Compound; Space group; Case; Functional; Remark; Result
amorphous InGaZnO_x (In/Ga/Zn molar ratio 1/4/1); -; "O atom (neighbours Ga at 1.85 Å (which has 4 O), In at 2.06 Å (4 O), Zn at 2.06 Å (4 O); 3.37 Å from the defect) at an O vacancy (charge +2; the missing O was bonded to 1 In, 1 Ga and 1 Zn; nearest metals Ga at 2.0 Å, Zn at 2.3 Å, In at 2.8 Å, Ga at 3.1 Å and Zn at 3.1 Å), 1 eV broadening, energies calibrated against the measured ZnO peak"; LAK with a full core hole on r²SCAN geometries; "not checked against measurements; a learned potential made the glass; includes a lasting rearrangement of the glass"; "absolute height of the 1st of 3 peaks in the oxygen K-edge absorption spectrum 1.09 Mb; σ_abs at O K-edge peak 2 of 3 0.75 Mb; O K-edge absorption cross section at the 3rd of 3 peaks 0.48 Mb"
an extra Zr atom in amorphous HfO2; -; Fermi level at mid-gap; r²SCAN; "not checked against measurements; a learned potential made the glass"; energetically favoured charge state 4 e
ZrC; Fm-3m; Mo migration by the vacancy mechanism, on Zr's site, paired with a vacancy of Zr; PBEsol on r²SCAN geometries; "not checked against measurements; a lower path may be missing; activation energies built on it missed their lab check"; "migration barrier in all three dimensions 5.78 eV; energy of the highest solute–vacancy exchange transition state above the lowest-energy solute–vacancy pair 5.78 eV"
In-Zn-O in the amorphous phase (In:Zn at. ratio 5:1); -; "In atom (neighbours O at 2.16, 2.17, 2.18, 2.19, 2.24 and 2.27 Å; nearest metal In at 3.01 Å), defect-free, melt-quenched sample 3"; LAK ΔSCF on r²SCAN geometries; "not checked against measurements; a learned potential made the glass"; In 3d XPS binding energy shift vs. the mean over In atoms in the defect-free film -0.10 eV